Q: What does HSE06 + Boltzmann transport with a constant mean free path give for Mo3Al2C [P4132] (r2SCAN structure) (remark: not checked against measurements)?
A: The transverse orbital magnetoresistance ratio averaged over three axes for field times mean free path of 100 T nm is 3.8 %, the transverse orbital magnetoresistance ratio averaged over three axes for field times mean free path of 1000 T nm is 89 %, the orbital contribution to the longitudinal magnetoresistance at Bλ = 100 T nm, averaged over x, y and z is 2.1 % and the orbital contribution to the longitudinal magnetoresistance at Bλ = 1000 T nm, averaged over x, y and z is 30 %.

Task: estimate the r2SCAN + Boltzmann transport with a constant mean free path result for In2Hg2Sr [I4/mmm] (r²SCAN geometry) (remark: not checked against measurements).
Answer: transverse orbital magnetoresistance ratio averaged over three axes for field times mean free path of 100 T nm 2.2 %, transverse orbital magnetoresistance ratio averaged over three axes for field times mean free path of 1000 T nm 55 %, orbital contribution to the longitudinal magnetoresistance at Bλ = 100 T nm, averaged over x, y and z 0.77 % and orbital contribution to the longitudinal magnetoresistance at Bλ = 1000 T nm, averaged over x, y and z 13 %

Q: What does r2SCAN + spin-orbit coupling + Boltzmann transport with a constant mean free path give for GaNi2Lu6 [Immm] (r2SCAN-optimized geometry with lattice parameters a < b < c) (remark: not checked against measurements)?
A: The transverse orbital magnetoresistance ratio averaged over three axes for field times mean free path of 100 T nm is 3.7 %, the transverse orbital magnetoresistance ratio averaged over three axes for field times mean free path of 1000 T nm is 97 %, the orbital contribution to the longitudinal magnetoresistance at Bλ = 100 T nm, averaged over x, y and z is 1.7 % and the orbital contribution to the longitudinal magnetoresistance at Bλ = 1000 T nm, averaged over x, y and z is 32 %.

Task: estimate the PBEsol + Boltzmann transport with a constant mean free path result for IrLuSi [Pnma] (r2SCAN cell and atomic positions, with c > a > b) (remark: not checked against measurements).
Answer: transverse orbital magnetoresistance ratio averaged over three axes for field times mean free path of 100 T nm 0.50 %, transverse orbital magnetoresistance ratio averaged over three axes for field times mean free path of 1000 T nm 25 %, orbital contribution to the longitudinal magnetoresistance at Bλ = 100 T nm, averaged over x, y and z 0.26 % and orbital contribution to the longitudinal magnetoresistance at Bλ = 1000 T nm, averaged over x, y and z 10 %

Q: What does r2SCAN + Boltzmann transport with a constant mean free path give for TiZrAs [I4/mmm] (r²SCAN geometry) (remark: not checked against measurements)?
A: The transverse orbital magnetoresistance ratio averaged over three axes for field times mean free path of 100 T nm is 3.4 %, the transverse orbital magnetoresistance ratio averaged over three axes for field times mean free path of 1000 T nm is 73 %, the orbital contribution to the longitudinal magnetoresistance at Bλ = 100 T nm, averaged over x, y and z is 1.6 % and the orbital contribution to the longitudinal magnetoresistance at Bλ = 1000 T nm, averaged over x, y and z is 27 %.

Task: estimate the HSE06 + Boltzmann transport with a constant mean free path result for lutetium dodecaboride (LuB12) [Fm-3m] (r²SCAN geometry) (remark: not checked against measurements).
Answer: transverse orbital magnetoresistance ratio averaged over three axes for field times mean free path of 100 T nm 0.31 %, transverse orbital magnetoresistance ratio averaged over three axes for field times mean free path of 1000 T nm 14 %, orbital contribution to the longitudinal magnetoresistance at Bλ = 100 T nm, averaged over x, y and z 0.15 % and orbital contribution to the longitudinal magnetoresistance at Bλ = 1000 T nm, averaged over x, y and z 5.3 %

Q: What does PBEsol + Boltzmann transport with a constant mean free path give for PdBa [Cmcm] (DFT-r2SCAN optimised structure, a0 < c0 < b0) (remark: not checked against measurements)?
A: The transverse orbital magnetoresistance ratio averaged over three axes for field times mean free path of 100 T nm is 5.8 %, the transverse orbital magnetoresistance ratio averaged over three axes for field times mean free path of 1000 T nm is 120 %, the orbital contribution to the longitudinal magnetoresistance at Bλ = 100 T nm, averaged over x, y and z is 2.1 % and the orbital contribution to the longitudinal magnetoresistance at Bλ = 1000 T nm, averaged over x, y and z is 25 %.

Q: What does PBEsol + Boltzmann transport with a constant mean free path give for Mo2N [I41/amd] (r2SCAN structure) (remark: not checked against measurements; the lattice has imaginary phonons at 295 K in one or more functionals)?
A: The transverse orbital magnetoresistance ratio averaged over three axes for field times mean free path of 100 T nm is 1.8 %, the transverse orbital magnetoresistance ratio averaged over three axes for field times mean free path of 1000 T nm is 47 %, the orbital contribution to the longitudinal magnetoresistance at Bλ = 100 T nm, averaged over x, y and z is 0.77 % and the orbital contribution to the longitudinal magnetoresistance at Bλ = 1000 T nm, averaged over x, y and z is 21 %.

Task: estimate the PBEsol + Boltzmann transport with a constant mean free path result for SrAu2Ge2 [I4/mmm] (r2SCAN structure) (remark: not checked against measurements).
Answer: transverse orbital magnetoresistance ratio averaged over three axes for field times mean free path of 100 T nm 1.1 %, transverse orbital magnetoresistance ratio averaged over three axes for field times mean free path of 1000 T nm 28 %, orbital contribution to the longitudinal magnetoresistance at Bλ = 100 T nm, averaged over x, y and z 0.26 % and orbital contribution to the longitudinal magnetoresistance at Bλ = 1000 T nm, averaged over x, y and z 7.6 %

Q: What does LAK + Boltzmann transport with a constant mean free path give for LuGe2 [Cmcm] (r2SCAN structure, axes c < a < b) (remark: not checked against measurements)?
A: The transverse orbital magnetoresistance ratio averaged over three axes for field times mean free path of 100 T nm is 1.9 %, the transverse orbital magnetoresistance ratio averaged over three axes for field times mean free path of 1000 T nm is 46 %, the orbital contribution to the longitudinal magnetoresistance at Bλ = 100 T nm, averaged over x, y and z is 0.90 % and the orbital contribution to the longitudinal magnetoresistance at Bλ = 1000 T nm, averaged over x, y and z is 19 %.

Task: estimate the r2SCAN + Boltzmann transport with a constant mean free path result for Pd2SrAs2 [I4/mmm] (r²SCAN geometry) (remark: not checked against measurements).
Answer: transverse orbital magnetoresistance ratio averaged over three axes for field times mean free path of 100 T nm 0.60 %, transverse orbital magnetoresistance ratio averaged over three axes for field times mean free path of 1000 T nm 20 %, orbital contribution to the longitudinal magnetoresistance at Bλ = 100 T nm, averaged over x, y and z 0.20 % and orbital contribution to the longitudinal magnetoresistance at Bλ = 1000 T nm, averaged over x, y and z 8.4 %

Task: estimate the PBEsol + Boltzmann transport with a constant mean free path result for SnZnCa [P6_3/mmc] (r²SCAN geometry) (remark: not checked against measurements).
Answer: transverse orbital magnetoresistance ratio averaged over three axes for field times mean free path of 100 T nm 3.4 %, transverse orbital magnetoresistance ratio averaged over three axes for field times mean free path of 1000 T nm 110 %, orbital contribution to the longitudinal magnetoresistance at Bλ = 100 T nm, averaged over x, y and z 0.69 % and orbital contribution to the longitudinal magnetoresistance at Bλ = 1000 T nm, averaged over x, y and z 10 %

Q: What does r2SCAN + Boltzmann transport with a constant mean free path give for rock salt scandium monoselenide [Fm-3m] (r²SCAN geometry) (remark: not checked against measurements; the lattice has imaginary phonons at 295 K in one or more functionals)?
A: The transverse orbital magnetoresistance ratio averaged over three axes for field times mean free path of 100 T nm is 0.72 %, the transverse orbital magnetoresistance ratio averaged over three axes for field times mean free path of 1000 T nm is 12 %, the orbital contribution to the longitudinal magnetoresistance at Bλ = 100 T nm, averaged over x, y and z is 0.48 % and the orbital contribution to the longitudinal magnetoresistance at Bλ = 1000 T nm, averaged over x, y and z is 3.6 %.

Task: estimate the HSE06 + Boltzmann transport with a constant mean free path result for monoclinic cobalt diantimonide [P2_1/c] (r2SCAN cell and atomic positions, with c > a > b) (remark: not checked against measurements).
Answer: transverse orbital magnetoresistance ratio averaged over three axes for field times mean free path of 100 T nm 2.3 %, transverse orbital magnetoresistance ratio averaged over three axes for field times mean free path of 1000 T nm 110 %, orbital contribution to the longitudinal magnetoresistance at Bλ = 100 T nm, averaged over x, y and z 0.83 % and orbital contribution to the longitudinal magnetoresistance at Bλ = 1000 T nm, averaged over x, y and z 20 %

Task: estimate the HSE06 + Boltzmann transport with a constant mean free path result for Ir3LaB2 [P6/mmm] (r²SCAN geometry) (remark: not checked against measurements).
Answer: transverse orbital magnetoresistance ratio averaged over three axes for field times mean free path of 100 T nm 1.4 %, transverse orbital magnetoresistance ratio averaged over three axes for field times mean free path of 1000 T nm 56 %, orbital contribution to the longitudinal magnetoresistance at Bλ = 100 T nm, averaged over x, y and z 0.38 % and orbital contribution to the longitudinal magnetoresistance at Bλ = 1000 T nm, averaged over x, y and z 6.9 %

Task: estimate the r2SCAN + Boltzmann transport with a constant mean free path result for Ni3Y2Si5 [Ibam] (r²SCAN geometry, c < a < b setting) (remark: not checked against measurements).
Answer: transverse orbital magnetoresistance ratio averaged over three axes for field times mean free path of 100 T nm 4.4 %, transverse orbital magnetoresistance ratio averaged over three axes for field times mean free path of 1000 T nm 95 %, orbital contribution to the longitudinal magnetoresistance at Bλ = 100 T nm, averaged over x, y and z 2.0 % and orbital contribution to the longitudinal magnetoresistance at Bλ = 1000 T nm, averaged over x, y and z 33 %

Q: What does PBEsol + Boltzmann transport with a constant mean free path give for CdCu2Ca5 [I4/mcm] (r²SCAN geometry) (remark: not checked against measurements)?
A: The transverse orbital magnetoresistance ratio averaged over three axes for field times mean free path of 100 T nm is 6.0 %, the transverse orbital magnetoresistance ratio averaged over three axes for field times mean free path of 1000 T nm is 130 %, the orbital contribution to the longitudinal magnetoresistance at Bλ = 100 T nm, averaged over x, y and z is 3.1 % and the orbital contribution to the longitudinal magnetoresistance at Bλ = 1000 T nm, averaged over x, y and z is 48 %.

Task: estimate the PBEsol + Boltzmann transport with a constant mean free path result for Zn2SrGe2 [I4/mmm] (r²SCAN geometry) (remark: not checked against measurements).
Answer: transverse orbital magnetoresistance ratio averaged over three axes for field times mean free path of 100 T nm 3.7 %, transverse orbital magnetoresistance ratio averaged over three axes for field times mean free path of 1000 T nm 89 %, orbital contribution to the longitudinal magnetoresistance at Bλ = 100 T nm, averaged over x, y and z 1.9 % and orbital contribution to the longitudinal magnetoresistance at Bλ = 1000 T nm, averaged over x, y and z 25 %

Q: What does PBEsol + Boltzmann transport with a constant mean free path give for AlB2 [P6/mmm] (r2SCAN structure) (remark: not checked against measurements)?
A: The transverse orbital magnetoresistance ratio averaged over three axes for field times mean free path of 100 T nm is 0.19 %, the transverse orbital magnetoresistance ratio averaged over three axes for field times mean free path of 1000 T nm is 7.9 %, the orbital contribution to the longitudinal magnetoresistance at Bλ = 100 T nm, averaged over x, y and z is 0.049 % and the orbital contribution to the longitudinal magnetoresistance at Bλ = 1000 T nm, averaged over x, y and z is 2.4 %.

Q: What does HSE06 + Boltzmann transport with a constant mean free path give for Cu4Y3Ge4 [Immm] (r2SCAN-optimized geometry with lattice parameters a < b < c) (remark: not checked against measurements)?
A: The transverse orbital magnetoresistance ratio averaged over three axes for field times mean free path of 100 T nm is 1.5 %, the transverse orbital magnetoresistance ratio averaged over three axes for field times mean free path of 1000 T nm is 38 %, the orbital contribution to the longitudinal magnetoresistance at Bλ = 100 T nm, averaged over x, y and z is 0.49 % and the orbital contribution to the longitudinal magnetoresistance at Bλ = 1000 T nm, averaged over x, y and z is 9.3 %.

Task: estimate the r2SCAN + Boltzmann transport with a constant mean free path result for delta-Ga [R-3m] (r2SCAN structure) (remark: not checked against measurements).
Answer: transverse orbital magnetoresistance ratio averaged over three axes for field times mean free path of 100 T nm 10 %, transverse orbital magnetoresistance ratio averaged over three axes for field times mean free path of 1000 T nm 140 %, orbital contribution to the longitudinal magnetoresistance at Bλ = 100 T nm, averaged over x, y and z 6.1 % and orbital contribution to the longitudinal magnetoresistance at Bλ = 1000 T nm, averaged over x, y and z 58 %

Q: What does r2SCAN + spin-orbit coupling + Boltzmann transport with a constant mean free path give for PbTi2C MAX phase (r²SCAN geometry) (remark: not checked against measurements)?
A: The transverse orbital magnetoresistance ratio averaged over three axes for field times mean free path of 100 T nm is 3.0 %, the transverse orbital magnetoresistance ratio averaged over three axes for field times mean free path of 1000 T nm is 86 %, the orbital contribution to the longitudinal magnetoresistance at Bλ = 100 T nm, averaged over x, y and z is 0.51 % and the orbital contribution to the longitudinal magnetoresistance at Bλ = 1000 T nm, averaged over x, y and z is 9.6 %.

Q: What does r2SCAN + spin-orbit coupling + Boltzmann transport with a constant mean free path give for Ba [Im-3m] (r2SCAN structure) (remark: not checked against measurements; the structure isn't fully relaxed)?
A: The transverse orbital magnetoresistance ratio averaged over three axes for field times mean free path of 100 T nm is 0.48 %, the transverse orbital magnetoresistance ratio averaged over three axes for field times mean free path of 1000 T nm is 30 %, the orbital contribution to the longitudinal magnetoresistance at Bλ = 100 T nm, averaged over x, y and z is 0.34 % and the orbital contribution to the longitudinal magnetoresistance at Bλ = 1000 T nm, averaged over x, y and z is 17 %.

Task: estimate the r2SCAN + Boltzmann transport with a constant mean free path result for Rb2LaNb2O7 [Cmcm] (r2SCAN structure, axes c < b < a) (remark: not checked against measurements).
Answer: transverse orbital magnetoresistance ratio averaged over three axes for field times mean free path of 100 T nm 0.52 %, transverse orbital magnetoresistance ratio averaged over three axes for field times mean free path of 1000 T nm 30 %, orbital contribution to the longitudinal magnetoresistance at Bλ = 100 T nm, averaged over x, y and z 0.81 % and orbital contribution to the longitudinal magnetoresistance at Bλ = 1000 T nm, averaged over x, y and z 20 %

Q: What does r2SCAN + Boltzmann transport with a constant mean free path give for CdRh2La2 [P4/mbm] (r²SCAN geometry) (remark: not checked against measurements)?
A: The transverse orbital magnetoresistance ratio averaged over three axes for field times mean free path of 100 T nm is 2.4 %, the transverse orbital magnetoresistance ratio averaged over three axes for field times mean free path of 1000 T nm is 50 %, the orbital contribution to the longitudinal magnetoresistance at Bλ = 100 T nm, averaged over x, y and z is 0.98 % and the orbital contribution to the longitudinal magnetoresistance at Bλ = 1000 T nm, averaged over x, y and z is 21 %.

Q: What does PBEsol + Boltzmann transport with a constant mean free path give for CaCd2 [P63/mmc] (r2SCAN structure) (remark: not checked against measurements)?
A: The transverse orbital magnetoresistance ratio averaged over three axes for field times mean free path of 100 T nm is 4.8 %, the transverse orbital magnetoresistance ratio averaged over three axes for field times mean free path of 1000 T nm is 82 %, the orbital contribution to the longitudinal magnetoresistance at Bλ = 100 T nm, averaged over x, y and z is 1.9 % and the orbital contribution to the longitudinal magnetoresistance at Bλ = 1000 T nm, averaged over x, y and z is 23 %.

Task: estimate the LAK + Boltzmann transport with a constant mean free path result for PdCoP [P4/nmm] (r²SCAN geometry) (remark: not checked against measurements).
Answer: transverse orbital magnetoresistance ratio averaged over three axes for field times mean free path of 100 T nm 2.0 %, transverse orbital magnetoresistance ratio averaged over three axes for field times mean free path of 1000 T nm 73 %, orbital contribution to the longitudinal magnetoresistance at Bλ = 100 T nm, averaged over x, y and z 1.6 % and orbital contribution to the longitudinal magnetoresistance at Bλ = 1000 T nm, averaged over x, y and z 49 %

Task: estimate the LAK + Boltzmann transport with a constant mean free path result for SrCo2Al9 [P6/mmm] (r2SCAN structure) (remark: not checked against measurements).
Answer: transverse orbital magnetoresistance ratio averaged over three axes for field times mean free path of 100 T nm 0.77 %, transverse orbital magnetoresistance ratio averaged over three axes for field times mean free path of 1000 T nm 23 %, orbital contribution to the longitudinal magnetoresistance at Bλ = 100 T nm, averaged over x, y and z 0.26 % and orbital contribution to the longitudinal magnetoresistance at Bλ = 1000 T nm, averaged over x, y and z 7.3 %

Q: What does r2SCAN + spin-orbit coupling + Boltzmann transport with a constant mean free path give for ThCr2Si2-type Co2SrSi2 [I4/mmm] (r²SCAN geometry) (remark: not checked against measurements)?
A: The transverse orbital magnetoresistance ratio averaged over three axes for field times mean free path of 100 T nm is 0.46 %, the transverse orbital magnetoresistance ratio averaged over three axes for field times mean free path of 1000 T nm is 15 %, the orbital contribution to the longitudinal magnetoresistance at Bλ = 100 T nm, averaged over x, y and z is 0.067 % and the orbital contribution to the longitudinal magnetoresistance at Bλ = 1000 T nm, averaged over x, y and z is 1.8 %.

Task: estimate the PBEsol + Boltzmann transport with a constant mean free path result for ReGe2 [C2/m] (r2SCAN structure, axes b < c < a) (remark: not checked against measurements).
Answer: transverse orbital magnetoresistance ratio averaged over three axes for field times mean free path of 100 T nm 2.7 %, transverse orbital magnetoresistance ratio averaged over three axes for field times mean free path of 1000 T nm 72 %, orbital contribution to the longitudinal magnetoresistance at Bλ = 100 T nm, averaged over x, y and z 1.0 % and orbital contribution to the longitudinal magnetoresistance at Bλ = 1000 T nm, averaged over x, y and z 18 %

Q: What does HSE06 + Boltzmann transport with a constant mean free path give for Sn2AgLi2 [I4_1/amd] (r²SCAN geometry) (remark: not checked against measurements)?
A: The transverse orbital magnetoresistance ratio averaged over three axes for field times mean free path of 100 T nm is 1.9 %, the transverse orbital magnetoresistance ratio averaged over three axes for field times mean free path of 1000 T nm is 46 %, the orbital contribution to the longitudinal magnetoresistance at Bλ = 100 T nm, averaged over x, y and z is 0.67 % and the orbital contribution to the longitudinal magnetoresistance at Bλ = 1000 T nm, averaged over x, y and z is 10 %.

Task: estimate the LAK + Boltzmann transport with a constant mean free path result for OsSc3C4 [C2/m] (structure optimized with r2SCAN, axes chosen so that a > c > b) (remark: not checked against measurements).
Answer: transverse orbital magnetoresistance ratio averaged over three axes for field times mean free path of 100 T nm 2.1 %, transverse orbital magnetoresistance ratio averaged over three axes for field times mean free path of 1000 T nm 56 %, orbital contribution to the longitudinal magnetoresistance at Bλ = 100 T nm, averaged over x, y and z 1.2 % and orbital contribution to the longitudinal magnetoresistance at Bλ = 1000 T nm, averaged over x, y and z 21 %